Calculated properties

Calculations on CaCu6Sn2 intermetallic in No. 123 with r2SCAN meta-GGA yield a states at the Fermi level per eV per atom of its element (Ca 3d) of 0.36, a states at the Fermi level per eV per atom of its element (Cu 3d) of 0.11, a states at the Fermi level per eV per atom of its element (Sn 5s) of 0.057 and a states at the Fermi level per eV per atom of its element (Sn 5p) of 0.46.
Calculations on Ca2Rh2Zn in C2/c with r2SCAN meta-GGA yield a shear modulus of 27.9 GPa, a Young's modulus of 74.6 GPa, a Poisson ratio of 0.33, a density of 5.74 g/cm³, a hydrostatic bulk modulus of 73.9 GPa and a universal anisotropy index of 0.54.
With r2SCAN meta-GGA, we obtain for TiPd5Au4 intermetallic in No. 12 a colour CIELAB (L*) of 84, a colour CIELAB (a*) of 2, a colour CIELAB (b*) of 5 and a colour CIELAB (C*) of 5.
With r2SCAN+rVV10, we obtain for lanthanum hafnium antimonide (La3HfSb5) in No. 193 a quadrupole coupling size (Hf) of 1317 MHz and a highest NQR line (Hf) of 282 MHz.